Computed values

[DFT-LDA] bilayer of GaSe-type GaInS2 (S-Ga-In-S from the bottom) in AbbA AbbA stacking, atomic planes listed from the bottom, A/B/C for anions and a/b/c for cations (remark: not checked against measurements): stacking energy relative to AbbA BccB = 63.89 meV per unit cell, perpendicular distance between facing atomic planes of neighbouring layers = 3.645 Å, change in electrostatic potential from the bottom vacuum to the top vacuum = -710.4 mV
[r2SCAN+rVV10] bilayer of GaSe-type In2SSe (S-In-In-Se from the bottom) midway between AbbA BccB and AbbA CaaC stacking, atomic planes listed from the bottom, A/B/C for anions and a/b/c for cations (remark: not checked against measurements): stacking energy relative to AbbA BccB = 19.40 meV per unit cell, perpendicular distance between facing atomic planes of neighbouring layers = 3.208 Å, change in electrostatic potential from the bottom vacuum to the top vacuum = 329.3 mV
[r2SCAN+rVV10] bilayer of GaSe-type GaInSe2 (Se-Ga-In-Se from the bottom) in AbbA CaaC stacking, atomic planes listed from the bottom, A/B/C for anions and a/b/c for cations (remark: not checked against measurements): stacking energy relative to AbbA BccB = 3.18 meV per unit cell, change in electrostatic potential from the bottom vacuum to the top vacuum = -483.6 mV, interlayer electron transfer (bottom to top) = -0.91 ×10¹² cm⁻²
[rev-vdW-DF2] GaSe homobilayer, both layers in the same orientation, stacked AbbA AbbA, ε_xx = ε_yy = -2%, atomic planes listed from the bottom, A/B/C for anions and a/b/c for cations (remark: not checked against measurements; sensitive to the choice of valence shells): stacking energy relative to AbbA BccB = 61.34 meV per unit cell, perpendicular distance between facing atomic planes of neighbouring layers = 3.856 Å
[optB86b-vdW] bilayer of GaSe-type Ga2SSe (S-Ga-Ga-Se from the bottom) on GaS in AbbA AbbA stacking, stacking listed bottom to top, anions in uppercase, layers strained to a common in-plane lattice constant (remark: not checked against measurements; sensitive to the choice of valence shells): stacking energy relative to AbbA BccB = 68.83 meV per unit cell, perpendicular distance between facing atomic planes of neighbouring layers = 3.732 Å
[HSE06-D3(BJ) on r2SCAN+rVV10 geometries] a parallel bilayer of GaSe-type AlTe midway between AbbA BccB and AbbA CaaC stacking, sites lettered from the bottom, anions in capitals (remark: not checked against measurements; sensitive to the layer spacing, which this method didn't relax): stacking energy relative to AbbA BccB = 28.04 meV per unit cell
[optB86b-vdW] parallel bilayer of GaSe-type AlS on GaS in AbbA AbbA stacking, stacking listed bottom to top, anions in uppercase, layers strained to a common in-plane lattice constant (remark: not checked against measurements): stacking energy relative to AbbA BccB = 62.43 meV per unit cell, perpendicular distance between facing atomic planes of neighbouring layers = 3.721 Å, change in electrostatic potential from the bottom vacuum to the top vacuum = 10.0 mV
[rev-vdW-DF2] bilayer of GaSe-type Ga2SSe (S-Ga-Ga-Se from the bottom) on GaSe in AbbA AbbA stacking, stacking listed bottom to top, anions in uppercase, layers strained to a common in-plane lattice constant (remark: not checked against measurements; sensitive to the choice of valence shells): stacking energy relative to AbbA BccB = 68.71 meV per unit cell, perpendicular distance between facing atomic planes of neighbouring layers = 3.811 Å